Ag₂V₂TiS₆ in C2/m, no. 12 by r2SCAN → heat of formation -0.93 eV atom⁻¹
Sr₂Pd₃CuSb₄ in P4̄m2, no. 115, Sn_Sb (site 3 of 3), 1 out of 16 by HSE06 → substitution energy E_sub 0.50 eV
Sc₄AsSbBi₂ in P2/m, no. 10, Sn_Bi (site 1 of 2), 1 out of 8 by PBEsol → substitution energy E_sub 0.62 eV
HfZr₂TiO₈ in P4̄2m, no. 111, neutral Liᵢ, 24-site supercell by r2SCAN → maximum host-atom displacement 0.203 Å
Hf₃NiGe₂ in Pnma, no. 62, (100)-oriented surface, film thickness 10.6 Å by HISS → electron work function 4.33 eV
beta-NiMn, Co_Mn, 1 out of 16 by SOGGA → D(E) averaged from about 0.4 eV below to about 0.4 eV above EF 0.822 states/eV per atom, spin polarisation of the electronic states near the Fermi level -48.61 %, total spin magnetic moment of the cell 67.63 μ_B, maximum site-projected spin moment 3.500 μ_B
Cd₄ZnS₄Te in Cm, no. 8, neutral V_Cd (site 1 of 4), pure-element reservoirs, 30-atom supercell by PBEsol → formation energy E_f 2.62 eV
CuIn2Se3Cl in P1, neutral In vacancy (site 2 of 2), 35-atom cell by HSE06 → computed electronic gap between occupied and empty levels 1.099 eV, total spin magnetic moment of the cell 1 μ_B, maximum site-projected spin moment 0.326 μ_B
Sr2ZnPBi in P21/m, (010) surface, 4.5 Å film by HISS+SOC → computed minimum direct band gap 1.574 eV
Np₂Se₅ in P4₂/nmc, no. 137, (001)-oriented surface, film thickness 15.5 Å by rVV10 (remark: doubtful: it includes the strain energy of another functional's geometry) → E_surf 0.52 J/m²
CdO in P3m1, no. 156, Al_Cd (site 2 of 6), 1 out of 24 by HSE06 → computed widest band gap in the vicinity of the Fermi level 0.633 eV, computed electronic gap between occupied and empty levels 0.000 eV [measured: undoped CdO (phase not stated): band gap 0.84 eV (100 K, indirect, thermoreflectance)]
LiBaP in P-6m2, neutral Li vacancy, 54-atom cell, from the pure elements by PET-OMat-S (machine-learned potential) → formation energy E_f 1.20 eV